First-principles data

SnAu<sub>4</sub>Sb (P4mm, tetragonal) | LDA | E<sub>form</sub>: -0.06 eV/atom
Mg<sub>2</sub>CdSTe<sub>2</sub> (C222, orthorhombic) | PBEsol+D3 (remark: doubtful: it includes the strain energy of another functional's geometry) | E<sub>form</sub>: -0.77 eV/atom
Sn<sub>4</sub>PtIr (P4/mmm, tetragonal) | HSE06 (remark: doubtful: it includes the strain energy of another functional's geometry) | E<sub>form</sub>: -0.48 eV/atom
In<sub>2</sub>PBi (P3m1, trigonal) | r²SCAN+D4 (remark: doubtful: it includes the strain energy of another functional's geometry) | E<sub>form</sub>: -0.11 eV/atom
Zr2S (P-3m1) | PET-MAD-S 1.6 (machine-learned potential) | E<sub>form</sub>: -1.29 eV/atom
GaNb<sub>3</sub> (Pmmn, orthorhombic) | r²SCAN | E<sub>form</sub>: -0.15 eV/atom
TiWC<sub>2</sub> (Amm2, orthorhombic) | MS-PBEl (remark: doubtful: it includes the strain energy of another functional's geometry) | E<sub>form</sub>: -0.12 eV/atom
Ti2GaAl3 (R-3m) | PBEsol | E<sub>form</sub>: -0.35 eV/atom
LaAuZnGa2 (I-4m2) | PET-OMat-S (machine-learned potential) | E<sub>form</sub>: -0.61 eV/atom
Cu<sub>2</sub>Rh<sub>4</sub>Sc<sub>2</sub>B (I4/mmm, tetragonal) | r²SCAN+SOC | E<sub>form</sub>: -0.74 eV/atom
AlGa<sub>5</sub>As<sub>4</sub>N<sub>2</sub> (P3m1, trigonal) | PET-OMAD-S (machine-learned potential) | E<sub>form</sub>: -0.17 eV/atom
Zr2CN (Pmma) | rSCAN | E<sub>form</sub>: -1.41 eV/atom
Cu<sub>2</sub>LuLaO<sub>2</sub>Te<sub>2</sub> (P4mm, tetragonal) | PBEsol | E<sub>form</sub>: -1.83 eV/atom
Cd<sub>6</sub>HgSeTe<sub>6</sub> (R3m, rhombohedral) | PBEsol | E<sub>form</sub>: -0.36 eV/atom
LaYRu2Ge2Si4 (Amm2) | HSE06 | E<sub>form</sub>: -0.76 eV/atom
TiKFrCl<sub>6</sub> (F-43m, cubic) | optB86b-vdW (remark: doubtful: it includes the strain energy of another functional's geometry) | E<sub>form</sub>: -2.02 eV/atom
PdSc<sub>2</sub>Mg<sub>2</sub> (I4/mmm, tetragonal) | r²SCAN | E<sub>form</sub>: -0.40 eV/atom
CaCoF6 (R-3m) | PBEsol (remark: doubtful) | E<sub>form</sub>: -2.47 eV/atom
CuAgRb<sub>2</sub>Te<sub>2</sub> (P-6m2, hexagonal) | PBEsol | E<sub>form</sub>: -0.55 eV/atom
BiLi<sub>2</sub>Cs (Pmmn, orthorhombic) | PBEsol | E<sub>form</sub>: -0.52 eV/atom
Sn<sub>2</sub>Si<sub>3</sub>Ge<sub>3</sub> (Cm, monoclinic) | HSE06 | E<sub>form</sub>: 0.07 eV/atom
AgWTaTi (P4mm, tetragonal) | r²SCAN | E<sub>form</sub>: 0.10 eV/atom
ScV2B6 (P6/mmm) | r²SCAN | E<sub>form</sub>: -0.82 eV/atom
La<sub>3</sub>N<sub>2</sub> (R-3m, rhombohedral) | rVV10 | E<sub>form</sub>: -1.14 eV/atom
CaYIr4 (F-43m) | PET-MAD-S 1.6 (machine-learned potential) | E<sub>form</sub>: -0.73 eV/atom
Zr<sub>2</sub>TaCN<sub>2</sub> (Imm2, orthorhombic) | PBEsol | E<sub>form</sub>: -1.43 eV/atom
Al<sub>3</sub>Cu<sub>6</sub>Sr<sub>2</sub>Ba (C2/m, monoclinic) | r²SCAN | E<sub>form</sub>: -0.24 eV/atom
Mg<sub>3</sub>BeTe<sub>3</sub>S (Cm, monoclinic) | r²SCAN | E<sub>form</sub>: -1.02 eV/atom
MoTa<sub>3</sub>AsP<sub>3</sub> (Amm2, orthorhombic) | PET-OMAD-S (machine-learned potential) | E<sub>form</sub>: -0.84 eV/atom
Tl<sub>2</sub>MgCaCl<sub>6</sub> (R-3, rhombohedral) | MACE-MPA-0 (machine-learned potential) | E<sub>form</sub>: -1.80 eV/atom
LiYSTe (R-3m, rhombohedral) | BEEF-vdW | E<sub>form</sub>: -1.60 eV/atom
Sc4Ir2Au (R-3m) | HSE06 | E<sub>form</sub>: -0.97 eV/atom